Relaxed structures from a DFT study of these cases:
- cleavage on the (100) plane of Si2N2O (Cmc21); sinoite structure, axes c < b < a
- the (100) surface of Si2N2O (Cmc21); sinoite structure, axes c < b < a, a cut that shares one atomic plane's atoms between the two sides, with O outermost on both sides

They can include metastable forms, forms that only their symmetry keeps from distorting, and reference structures, such as a clean host or a free molecule. Many lattices were held, and may come from another functional. Learned potentials proposed many of the starting structures, and made any amorphous part.

A slab (16 N, 8 O and 16 Si atoms), relaxed in r2SCAN with the first 10 atoms held:
40
Lattice="4.8537 0 0 0 5.4984 0 0 0 30.3" pbc="T T F"
N 4.239 2.066 13.195
N 1.813 3.432 13.195
Si 1.06 1.921 13.562
Si 3.487 3.578 13.562
O 1.312 1.585 15.132
O 3.739 3.913 15.132
Si 1.06 1.92 16.701
Si 3.487 3.578 16.701
N 4.239 2.066 17.068
N 1.813 3.432 17.068
O 3.803 3.894 6.171
Si 3.543 3.595 7.633
Si 1.036 1.979 8.175
N 4.25 2.023 8.223
N 1.859 3.4 8.224
N 1.846 0.625 8.693
N 4.241 4.743 8.822
Si 3.52 0.752 9.121
Si 1.053 4.631 9.112
O 3.698 1.163 10.688
O 1.356 4.365 10.691
Si 3.484 0.827 12.262
Si 1.064 4.672 12.26
N 1.812 0.683 12.637
N 4.242 4.813 12.623
N 1.815 0.685 17.64
N 4.239 4.816 17.626
Si 3.491 0.827 18.003
Si 1.057 4.672 18.001
O 3.783 1.134 19.572
O 1.271 4.335 19.575
Si 1.093 4.747 21.142
Si 3.48 0.867 21.151
N 1.814 0.756 21.441
N 4.273 4.873 21.57
N 4.286 2.098 22.039
N 1.823 3.475 22.04
Si 3.463 3.52 22.088
Si 1.116 1.903 22.63
O 1.376 1.604 24.092

A slab (16 N, 8 O and 16 Si atoms), relaxed in r2SCAN with the first 12 atoms held:
40
Lattice="4.8537 0 0 0 5.4984 0 0 0 31.6" pbc="T T F"
O 1.312 1.585 13.562
O 3.739 3.913 13.562
Si 1.06 1.92 15.132
Si 3.487 3.578 15.132
N 4.239 2.066 15.498
N 1.813 3.432 15.498
N 1.813 0.683 16.065
N 4.239 4.815 16.065
Si 3.487 0.829 16.432
Si 1.06 4.67 16.432
O 3.739 1.164 18.002
O 1.312 4.335 18.002
N 2.087 0.348 7.044
N 2.928 3.096 7.286
Si 2.109 4.389 7.748
Si 2.861 1.56 7.759
O 3.705 1.191 9.115
O 1.237 4.269 9.117
Si 3.474 0.839 10.688
Si 1.04 4.659 10.678
N 1.792 0.682 11.041
N 4.219 4.818 11.045
N 4.225 2.066 11.638
N 1.797 3.435 11.635
Si 1.048 1.918 11.993
Si 3.473 3.582 11.993
Si 3.475 0.831 19.571
Si 1.046 4.665 19.57
N 1.798 0.684 19.926
N 4.224 4.813 19.928
N 4.219 2.067 20.523
N 1.792 3.43 20.518
Si 1.048 1.91 20.876
Si 3.466 3.588 20.886
O 1.278 1.558 22.449
O 3.663 3.979 22.446
Si 0.434 1.189 23.805
Si 4.536 3.859 23.816
N 0.501 5.151 24.278
N 4.514 2.401 24.52

A slab (16 N, 8 O and 16 Si atoms), relaxed in r2SCAN with the first 10 atoms held:
40
Lattice="4.8537 0 0 0 5.4984 0 0 0 30.3" pbc="T T F"
N 4.239 2.067 13.195
N 1.813 3.433 13.195
Si 1.06 1.921 13.562
Si 3.487 3.579 13.562
O 1.312 1.586 15.132
O 3.739 3.914 15.132
Si 1.06 1.921 16.702
Si 3.487 3.579 16.702
N 4.239 2.067 17.069
N 1.813 3.433 17.069
O 0.093 3.055 6.828
Si 1.16 2.446 8.049
Si 3.945 3.721 8.038
N 2.239 3.795 8.172
N 2.126 1.077 8.524
N 4.589 5.25 8.497
Si 1.38 5.076 9.007
N 4.636 2.527 9.104
Si 3.741 1.103 9.195
O 1.374 4.648 10.599
O 3.585 0.905 10.764
Si 1.082 4.691 12.224
Si 3.481 0.784 12.348
N 1.824 0.661 12.718
N 4.275 4.789 12.654
N 4.251 4.839 17.545
N 1.848 0.711 17.61
Si 1.054 4.716 17.916
Si 3.509 0.809 18.039
O 1.158 4.595 19.499
O 3.801 0.852 19.665
Si 1.314 4.397 21.068
N 2.209 2.973 21.16
Si 3.807 0.424 21.257
N 4.553 4.422 21.74
N 2.162 0.25 21.766
N 4.665 1.705 22.091
Si 1.519 1.779 22.225
Si 3.586 3.054 22.214
O 2.52 2.445 23.435

A slab (32 N, 16 O and 32 Si atoms), relaxed in r2SCAN with the first 20 atoms held:
80
Lattice="4.8537 0 0 0 10.9967 0 0 0 30.3" pbc="T T F"
N 4.239 2.067 13.195
N 1.813 3.433 13.195
N 4.239 7.565 13.195
N 1.813 8.931 13.195
Si 1.06 1.921 13.562
Si 3.487 3.578 13.562
Si 1.06 7.419 13.562
Si 3.487 9.077 13.562
O 1.312 1.586 15.132
O 3.739 3.913 15.132
O 1.312 7.084 15.132
O 3.739 9.412 15.132
Si 1.06 1.921 16.702
Si 3.487 3.578 16.702
Si 1.06 7.419 16.702
Si 3.487 9.077 16.702
N 4.239 2.067 17.069
N 1.813 3.433 17.069
N 4.239 7.565 17.069
N 1.813 8.931 17.069
O 0.094 3.056 6.829
O 0.094 8.554 6.829
Si 1.16 2.446 8.05
Si 3.946 3.722 8.039
Si 1.16 7.944 8.05
Si 3.946 9.22 8.039
N 2.239 3.795 8.173
N 2.239 9.293 8.173
N 2.126 1.078 8.524
N 4.589 5.25 8.498
N 2.126 6.576 8.524
N 4.589 10.749 8.498
Si 1.38 5.077 9.007
Si 1.38 10.575 9.007
N 4.636 2.527 9.104
N 4.636 8.026 9.104
Si 3.741 1.103 9.195
Si 3.741 6.602 9.195
O 1.375 4.648 10.599
O 1.375 10.147 10.599
O 3.585 0.906 10.765
O 3.585 6.404 10.765
Si 1.082 4.691 12.224
Si 1.082 10.189 12.224
Si 3.481 0.784 12.348
Si 3.481 6.282 12.348
N 1.824 0.661 12.719
N 4.275 4.789 12.654
N 1.824 6.159 12.719
N 4.275 10.288 12.654
N 4.251 4.839 17.544
N 4.251 10.337 17.544
N 1.848 0.71 17.609
N 1.848 6.209 17.609
Si 1.054 4.716 17.915
Si 1.054 10.214 17.915
Si 3.509 0.809 18.039
Si 3.509 6.307 18.039
O 1.158 4.594 19.499
O 1.158 10.092 19.499
O 3.802 0.851 19.664
O 3.802 6.35 19.664
Si 1.315 4.396 21.068
Si 1.315 9.894 21.068
N 2.209 2.972 21.159
N 2.209 8.47 21.159
Si 3.807 0.423 21.256
Si 3.807 5.921 21.256
N 4.553 4.422 21.739
N 4.553 9.92 21.739
N 2.162 0.249 21.765
N 2.162 5.747 21.765
N 4.665 1.705 22.09
N 4.665 7.203 22.09
Si 1.519 1.778 22.224
Si 3.587 3.054 22.213
Si 1.519 7.276 22.224
Si 3.587 8.552 22.213
O 2.521 2.443 23.434
O 2.521 7.942 23.434

A slab (32 N, 16 O and 32 Si atoms), relaxed in r2SCAN with the first 20 atoms held:
80
Lattice="4.8537 0 0 0 10.9967 0 0 0 30.3" pbc="T T F"
N 4.239 2.066 13.195
N 1.813 3.433 13.195
N 4.239 7.565 13.195
N 1.813 8.931 13.195
Si 1.06 1.921 13.562
Si 3.487 3.578 13.562
Si 1.06 7.419 13.562
Si 3.487 9.076 13.562
O 1.312 1.586 15.132
O 3.739 3.913 15.132
O 1.312 7.084 15.132
O 3.739 9.412 15.132
Si 1.06 1.921 16.702
Si 3.487 3.578 16.702
Si 1.06 7.419 16.702
Si 3.487 9.076 16.702
N 4.239 2.066 17.069
N 1.813 3.433 17.069
N 4.239 7.565 17.069
N 1.813 8.931 17.069
O 2.566 2.77 6.828
O 0.139 8.228 6.828
Si 3.615 3.433 8.021
Si 1.188 7.564 8.021
Si 1.575 2.159 8.074
Si 4.002 8.838 8.074
N 4.722 2.1 8.213
N 2.295 8.897 8.213
N 4.517 4.847 8.431
N 2.09 6.15 8.431
N 2.261 0.672 8.591
N 4.688 10.325 8.591
Si 3.921 0.788 9.043
Si 1.494 10.209 9.043
N 2.242 3.402 9.08
N 4.669 7.595 9.08
Si 1.255 4.772 9.166
Si 3.682 6.225 9.166
O 3.959 1.082 10.65
O 0.967 4.807 10.741
O 3.394 6.19 10.741
O 1.532 9.915 10.65
Si 3.538 0.821 12.219
Si 1.111 10.176 12.219
Si 1.033 4.722 12.348
Si 3.46 6.275 12.348
N 1.849 0.705 12.592
N 4.276 10.292 12.592
N 4.259 4.839 12.784
N 1.832 6.158 12.784
N 1.832 0.66 17.48
N 4.259 10.337 17.48
N 4.276 4.793 17.671
N 1.849 6.204 17.671
Si 3.46 0.777 17.915
Si 1.033 10.221 17.915
Si 1.111 4.678 18.045
Si 3.538 6.32 18.045
O 3.394 0.692 19.522
O 0.967 10.305 19.522
O 1.532 4.417 19.614
O 3.959 6.58 19.614
Si 3.682 0.726 21.098
Si 1.255 10.271 21.098
N 4.669 2.097 21.184
Si 1.494 4.711 21.221
Si 3.921 6.287 21.221
N 2.242 8.9 21.184
N 4.688 4.827 21.672
N 2.261 6.17 21.672
N 2.09 0.652 21.833
N 4.517 10.346 21.833
N 2.295 3.399 22.05
N 4.722 7.599 22.05
Si 1.188 2.066 22.242
Si 4.002 3.34 22.19
Si 1.575 7.657 22.19
Si 3.615 8.931 22.242
O 0.139 2.729 23.435
O 2.566 8.268 23.435

A slab (32 N, 16 O and 32 Si atoms), relaxed in r2SCAN with the first 20 atoms held:
80
Lattice="4.8537 -5.4984 0 4.8537 5.4984 0 0 0 30.3" pbc="T T F"
N 4.239 -3.432 13.195
N 6.666 -2.066 13.195
N 4.239 2.066 13.195
N 6.666 3.432 13.195
Si 5.914 -3.578 13.562
Si 3.487 -1.921 13.562
Si 5.914 1.921 13.562
Si 3.487 3.578 13.562
O 6.166 -3.913 15.132
O 3.739 -1.585 15.132
O 6.166 1.585 15.132
O 3.739 3.913 15.132
Si 5.914 -3.578 16.701
Si 3.487 -1.921 16.701
Si 5.914 1.92 16.701
Si 3.487 3.578 16.701
N 4.239 -3.432 17.068
N 6.666 -2.066 17.068
N 4.239 2.066 17.068
N 6.666 3.432 17.068
O 4.977 4.714 6.624
O 4.877 -1.963 6.732
Si 1.156 0.01 7.728
Si 6 -2.541 7.852
N 2.103 1.494 7.886
Si 3.914 4.345 7.916
Si 3.915 -1.384 8.014
N 7.061 -1.177 8.097
N 2.216 -1.295 8.178
N 4.599 0.13 8.47
N 4.532 2.898 8.636
N 9.469 0.185 8.72
Si 3.626 1.464 8.925
N 4.668 -2.577 9.016
Si 6.209 -0.007 9.118
N 6.966 1.56 9.144
Si 6.165 3.1 9.226
Si 3.853 -3.993 9.416
O 6.223 -0.748 10.596
O 3.459 1.301 10.569
O 6.127 3.92 10.667
O 3.941 -4.308 10.946
Si 1.06 -0.911 12.173
Si 5.922 -0.792 12.214
Si 3.444 0.861 12.172
Si 8.357 0.783 12.399
N 4.224 -0.678 12.537
N 1.777 0.648 12.565
N 4.257 4.769 12.63
N 6.69 0.666 12.713
N 9.117 -0.665 17.548
N 1.83 0.729 17.63
N 4.204 -0.648 17.698
N 6.652 0.679 17.728
Si 1.077 -0.784 17.863
Si 8.349 0.791 18.05
Si 5.87 -0.86 18.091
Si 3.486 0.912 18.089
O 1.509 -1.191 19.318
O 3.699 1.579 19.596
O 5.887 -1.302 19.693
O 8.65 0.746 19.667
Si 1.425 -1.505 20.847
Si 3.737 2.398 21.037
Si 8.635 0.007 21.146
N 4.538 3.938 21.121
N 7.094 2.578 21.247
Si 6.052 -1.465 21.338
N 2.188 -0.184 21.543
N 6.958 -2.898 21.629
N 7.024 -0.13 21.793
N 4.642 1.295 22.085
N 4.633 -4.322 22.168
Si 6.341 1.384 22.249
Si 1.486 1.152 22.347
Si 3.572 -2.958 22.411
N 4.53 -1.494 22.376
Si 3.583 -0.01 22.535
O 7.304 1.962 23.531
O 2.549 0.782 23.639
